First-principles data

revPBE0 predicts that Pb substituting for Sn in BeCu2SnSe4 (I-4) (1 in 4) (remark: doubtful) has a theoretical largest energy gap near the Fermi level of 1.200 eV.

r2SCAN meta-GGA gives an orthorhombic Mo1 Ni1 Si1(100) slab (#62) (11.9 Å thick film) an electronic density of states near the Fermi level (within about 0.2 eV) of 0.617 states/eV per atom.

HSE06 hybrid DFT predicts that an orthorhombic Al2 As1 In3 P4(010) slab (#44) (8.1 Å thick film) has a surface energy per unit area of 0.75 J m-2.

HSE06 hybrid DFT predicts that orthorhombic Fe2 O1 Te3 Zn2 (#17) has a largest local spin magnetic moment μ_spin of 3.276 Bohr magnetons.

v2-sregTM predicts that an orthorhombic Au1 Ca3 Pt2(100) slab (#65) (9.8 Å thick film) has an electronic density of states near the Fermi level (within about 0.2 eV) of 0.314 states/eV per atom.

r2SCAN meta-GGA predicts that Ti substituting for V in NbVW2 (F-43m) (1 in 8) has an electronic density of states near the Fermi level (within about 0.4 eV) of 0.887 states/eV per atom.

DFT-LDA gives tetragonal Al2 S4 Sr1 (#97) an electron effective mass of 0.51 mₑ.

GGA-PBEsol gives a tetragonal Pt1 V8(101) slab (#139) (5.7 Å thick film) a work function φ of 3.93 eV.

r2SCAN+SOC predicts that orthorhombic Ga1 Sr1 Zn1 (#44) (remark: doubtful: it includes the strain energy of another functional's geometry) has a formation energy per atom of -0.43 eV/atom.

GGA-PBEsol predicts that the neutral V_Mn defect in tetragonal Cl3 K1 Mn1 (#140) (30-atom cell, chemical potentials of the pure elements) has a formation enthalpy of 1.47 eV.

SevenNet-0 (machine-learned potential) gives a monoclinic F8 Mg1 Y2(001) slab (#12) (4.3 Å thick film) a surface energy per unit area of 0.36 J m-2.

PET-OMat-S (machine-learned potential) gives monoclinic Ag2 Au4 Cd2 Sn1 (#12) a polycrystalline shear modulus in the Voigt-Reuss-Hill approximation of 18.47 GPa, a Young's modulus (Voigt–Reuss–Hill average) of 51.57 GPa, a max. Γ phonon freq. (computed cell) of 150.6 1/cm, a Hill-averaged Poisson ratio of 0.396, a speed of sound (longitudinal, polycrystalline) of 2.929 km s⁻¹ and a shear sound speed (polycrystalline) of 1.215 km s⁻¹.

r2SCAN meta-GGA gives the neutral V_P defect (site 1 of 2) in monoclinic Al2 Ga3 P3 Sb2 (#8) (30-atom cell, chemical potentials of the pure elements) a formation enthalpy of 3.85 eV.

r2SCAN meta-GGA predicts that the (11-20) surface of Ga2PAs (R-3m) (9.8 Å film) has an IP of 5.14 eV.

r2SCAN+D3(BJ) gives the neutral V_Mo defect (site 4 of 4) in monoclinic Mo4 S1 Se6 Te1 (#6) (24-atom cell, chemical potentials of the pure elements) (remark: doubtful: the cell, or its vacuum, may be too small for this result) a formation enthalpy of 5.26 eV.

GGA-PBEsol gives the Mo_Cu defect in B2 PdCu (1/16 substitution) (remark: doubtful) an electronic density of states near the Fermi level (within about 0.4 eV) of 0.559 states/eV per atom.

r2SCAN meta-GGA predicts that the neutral V_Cu defect in monoclinic Cu2 Hf1 Se4 Tl2 (#12) (cell size N_atoms = 27) has an average outward relaxation of the first-neighbor shell around the defect of -0.035 Å and a displacement d_max of the most displaced host atom of 0.092 Å.

SevenNet-l3i5 (machine-learned potential) predicts that ZrPtNi3Pd (R3m) (remark: doubtful: the cell and its end members may not have kept one structure) has an enthalpy of mixing ΔH_mix from the F-43m end members ZrPtNi4 and ZrPtPd4 of 20.90 meV per atom.

DFT-LDA predicts that the neutral Be_Li defect in hexagonal As1 Be1 Li1 (#186) (cell size N_atoms = 72) (remark: doubtful) has a net μ_spin per cell of 0.001 Bohr magnetons and a largest local spin magnetic moment μ_spin of 0.000 Bohr magnetons.

WC predicts that monoclinic Al2 As5 Ga3 In1 P1 (#8) has an atomic volume of 23.6 Å3/atom.

GGA-PBEsol predicts that a tetragonal Ni1 Si1 Th1(110) slab (#109) (4.3 Å thick film) has a surface energy per unit area of 1.67 J m-2.

rMS-RPBEl gives cubic As1 Ge3 V12 (#202) (remark: doubtful: it includes the strain energy of another functional's geometry) an enthalpy of mixing ΔH_mix from the Pm-3n end members V3Ge and V3As of -3.160 meV per atom.

HSE06 hybrid DFT gives monoclinic O6 Si2 W1 (#15) a formation energy per atom of -2.44 eV/atom.

HSE06 hybrid DFT predicts that a trigonal Ga1 Hf2 Ni4 Zn1(11-20) slab (#164) (10.1 Å thick film) (remark: doubtful: it includes the strain energy of another functional's geometry) has a surface energy per unit area of 2.01 J m-2.